When a parallel bilayer of WSi2N4 in AbBcBbA AbBcBbA stacking (in-plane lattice strained +4% along both axes, site letters run upward, cations lowercase and anions uppercase) is calculated with r2SCAN+rVV10 (remark: not checked against measurements), the E − E(AbBcBbA BcCaCcB) is 81.42 meV per unit cell and the interlayer distance between facing atomic planes is 3.571 Å.